Computed values

1. monoclinic MgBe2Te3 (magnesium beryllium telluride) [Cc]: derived from AMSET without the carriers' screening of phonons (r²SCAN's bands fitted to HSE06's, with spin-orbit coupling), and from the phonons' Boltzmann equation (r²SCAN+rVV10) peak figure of merit with electrons at 900 K for the lattice scaled from 300 K 0.281
2. TlSe-type TlInTe2: HSE06 complexity factor of the electrons in HSE06 4.7, electron mass in HSE06, in the lightest direction 0.29 mₑ, electron mass in HSE06, in the heaviest direction 0.33 mₑ, least vertical distance from the electrons' band to the next, near its edge, in HSE06 0.85 eV, assured complexity factor of the electrons in HSE06 1.8, assured density-of-states mass of the electrons in HSE06 0.49 mₑ
3. orthorhombic intermetallic Na2Sr3Pt [Cmmm]: r²SCAN volume 41.8 Å³/atom
4. monoclinic NbV3O8 (niobium vanadium oxide) [Cm]: Boltzmann equation in r²SCAN+U (remark: without scattering by spins) ratio of the best direction's lattice thermal conductivity to the worst's at 300 K by the Boltzmann equation in r2SCAN+U 1.65, lattice thermal conductivity in its worst direction at 300 K by the Boltzmann equation in r2SCAN+U 5.22 W/(m K), mean lattice thermal conductivity at 300 K by the Boltzmann equation in r2SCAN+U 6.48 W/(m K)
5. orthorhombic PtSnTe (platinum tin telluride) [Pca21]: r²SCAN, intrinsic part, bands filled at 300 K spin Hall conductivity in r2SCAN with the spin along its own flow 3 ħ/e S/cm, spin Hall conductivity in r2SCAN -6 ħ/e S/cm
6. FeIn3Ti2O10 [P21]: r²SCAN+U energy of formation -2.40 eV/atom
7. trigonal WAlSi (tungsten aluminum silicide) [P3212]: r²SCAN bulk modulus 206 GPa
8. AgZn2GaO4 [I-42m]: AMSET without the carriers' screening of phonons (r²SCAN's bands fitted to HSE06's, with spin-orbit coupling) Seebeck coefficient with 10¹⁹ holes per cm³ at 300 K by AMSET 494 μV/K, mobility of holes at 300 K by AMSET along the second-best axis 4 cm²/(V s), rate at which polar phonons scatter holes in the pure crystal at 300 K 129.2 per ps, share of polar phonons in the pure crystal's scattering of holes at 300 K 69 %, ratio of the best axis's peak power factor with holes at 300 K by AMSET to the worst axis's at that doping 3.1, peak power factor with holes at 300 K by AMSET along the best axis 5.0 μW/(cm K²)
9. Pd3Se2 [R32]: G0W0 from r²SCAN lifetime of electrons at 2 eV by G0W0 5.9 fs, inelastic mean free path of electrons at 2 eV by G0W0 2.8 nm, inelastic mean free path of electrons at 5 eV by G0W0 1.7 nm, lifetime of holes at 2 eV by G0W0 6.1 fs, inelastic mean free path of holes at 2 eV by G0W0 0.8 nm
10. tetragonal MnTa2O6 (manganese tantalum oxide) [P42/mnm]: r²SCAN+U net moment 0.00 μB/atom
11. tetragonal C6N4 [P42/mnm]: HSE06 calculated band gap 3.93 eV
12. YTa2Al4 [I4/mmm]: r²SCAN bulk modulus 129 GPa
13. GeP2Se6 [R3], (0001) surface: r²SCAN+rVV10 surface energy 0.15 J/m2
14. rhombohedral BiSc3(BO3)4 [R32]: r²SCAN energy of formation -2.95 eV/atom
15. Hf2ZrCo9 [R-3m]: r²SCAN+DMFT at 600 K with a fixed double counting (remark: with mostly assumed scattering) paramagnet's electronic thermal conductivity at 600 K by DMFT 18.7 W/(m K)
16. tetragonal Zr3Si2 (zirconium silicide) [P4/mbm], (301) facet: r²SCAN surface energy 2.16 J/m2
17. ZnTe [F-43m]: at 0 K, r²SCAN largest clamped Pockels coefficient r 4.46 pm/V, largest clamped n³r 98.0 pm/V, largest clamped n³r over the permittivity along the field 9.33 pm/V
18. triclinic Mn7(PO4)6 [P-1], temperature: 300: Boltzmann equation in PET-OMat, on a structure that the potential relaxed and DFT didn't (remark: without scattering by spins) lattice thermal conductivity along b at 300 K by the Boltzmann equation in a learned potential 0.98 W/(m K), lattice thermal conductivity along c at 300 K by the Boltzmann equation in a learned potential 0.89 W/(m K)
19. Hg3GeO4 [P1], (011) surface: r²SCAN surface energy 0.20 J/m2
20. Mn8Sn5 [Pnma]: r²SCAN, at 300 K with vibrations volume at 300 K with vibrations by r2SCAN 18.78 Å³ per atom
21. (001) orthorhombic intermetallic Pt2Cu surface [Pnma]: r²SCAN work function 5.36 eV
22. hexagonal intermetallic ScHf3 [P63/mmc]: anisotropic Eliashberg theory in r²SCAN superconducting temperature by anisotropic Eliashberg theory in r2SCAN 0.1 K
23. tetragonal KCdAs (potassium cadmium arsenide) [P4/nmm]: r²SCAN volume 27.6 Å³/atom
24. Mg5Te4S [I-4m2], (100) surface: r²SCAN+rVV10 surface energy 0.49 J/m2
25. hexagonal InGaS3 (indium gallium sulfide) [P61]: r²SCAN+rVV10 density 3.99 g/cm³, energy above competing phases 6 meV/atom, cohesive energy 3.76 eV/atom
26. Zn3SeS2 [P3m1]: HSE06 energy of formation -0.93 eV/atom
27. orthorhombic BaGaF5 (barium gallium fluoride) [P212121]: r²SCAN lattice thermal conductivity along a at 300 K by the Boltzmann equation in r2SCAN 1.20 W/(m K), lattice thermal conductivity along b at 300 K by the Boltzmann equation in r2SCAN 1.26 W/(m K), lattice thermal conductivity along c at 300 K by the Boltzmann equation in r2SCAN 1.31 W/(m K), free path beyond which half of the heat is carried at 300 K by the Boltzmann equation in r2SCAN 9.4 nm, mean lattice thermal conductivity with one isotope of each element at 300 K by the Boltzmann equation in r2SCAN 1.26 W/(m K), share of the heat-carrying phonons' scattering that is by four-phonon collisions at 300 K by the Boltzmann equation in r2SCAN 10.6 %
28. tetragonal intermetallic MgZrBi [P4/nmm]: r²SCAN ratio of the second-greatest to the greatest of the three principal plasma energies 1, share of sunlight that a flat surface absorbs 55 %, transmittance of daylight through a film 200 nm thick 0.00 %, plasmonic quality −ε1/ε2 at 555 nm 0.00, reflectance at 555 nm 48 %, contrast of the reflectance between polarisations at 555 nm 6 points
29. tetragonal Hf3Zr2Si4 (hafnium zirconium silicide) [P41212], (110) facet: r²SCAN surface energy 1.98 J/m2
30. CuPt-ordered Ga2AsP [R3m]: HSE06+D3 electronic permittivity 9.55, lowest optical vibration at Γ 71 cm⁻¹, highest vibration at Γ, with the longitudinal shift 397 cm⁻¹
31. SnSi3O8 [P3221], temperature: 300, mass of: Sn, mass: 28.1: Boltzmann equation in r²SCAN, with Sn's mass set to 28.1 mean lattice thermal conductivity at 300 K by the Boltzmann equation in r2SCAN, with one element's mass changed 2.19 W/(m K), lattice thermal conductivity in its best direction at 300 K by the Boltzmann equation in r2SCAN, with one element's mass changed 3.35 W/(m K), lattice thermal conductivity in its worst direction at 300 K by the Boltzmann equation in r2SCAN, with one element's mass changed 1.61 W/(m K), ratio of the best direction's lattice thermal conductivity to the worst's at 300 K by the Boltzmann equation in r2SCAN, with one element's mass changed 2.08, mean lattice thermal conductivity with one isotope of each element at 300 K by the Boltzmann equation in r2SCAN, with one element's mass changed 2.20 W/(m K), mean width of the phonons, as a share of their frequency, at 300 K by the Boltzmann equation in r2SCAN, with one element's mass changed 2.80 %
32. tetragonal Co3B (cobalt boride) [I-4]: r²SCAN bulk modulus 251 GPa